| compound | symmetry | case | method | remark | result |
|---|---|---|---|---|---|
| RhNi4 | I4/mmm, tetragonal | - | DFT-PBEsol | - | density of states N(E) averaged over approximately E_F ± 0.2 eV 1.670 states/eV per atom; spin polarization near E_F -51.60 %; Hill-averaged shear modulus G_H 112.5 GPa; aggregate Young's modulus Y (VRH) 291.2 GPa; stiffness matrix element C11 400.2 GPa; stiffness matrix element C12 126.3 GPa |
| ZrInTe | I4/mmm, tetragonal | - | DFT-PBEsol | - | formation energy -0.6 eV per atom |
| Hf2Ni2AlSb | Fdd2 | Nb substituting for Hf, 1 in 8 | hybrid DFT (HSE06) | - | calculated E_gap (HOMO-LUMO) 0.000 eV |
| AgSeF5 | Cc, monoclinic | neutral selenium-on-silver antisite, calculated in a cell of 28 atoms | hybrid DFT (HSE06) | doubtful | calculated maximum gap around the Fermi energy 2.804 eV |
| Ca3SiO4Br2 (0 1 0) surface | P-1, triclinic | slab thickness = 14.6 Å | DFT-PBEsol | - | calculated E_g^dir 4.170 eV |
| La4PtSeS2 | P2/m | Br substituting for S (site 1 of 2), 1 in 8 | SCAN+rVV10 | doubtful: it includes the strain energy of another functional's geometry | ΔE_sub 1.5 eV |
| TiCu2 | P63/mmc, hexagonal | - | PET-OMat-S (machine-learned potential) | - | stiffness matrix element C44 41.36 GPa; Poisson's ratio (Hill) 0.325; polycrystalline P-wave velocity 5.154 km s⁻¹; transverse sound velocity v_t of the polycrystalline aggregate 2.623 km s⁻¹; Θ_D (elastic) 365.8 K |
| Nb5Rh | P2/m | - | DFT (r2SCAN) | - | density of states N(E) averaged over approximately E_F ± 0.4 eV 0.815 states/eV per atom; Hill-averaged shear modulus G_H 60.34 GPa; aggregate Young's modulus Y (VRH) 164.1 GPa; Poisson's ratio (Hill) 0.360; polycrystalline P-wave velocity 5.495 km s⁻¹; transverse sound velocity v_t of the polycrystalline aggregate 2.570 km s⁻¹ |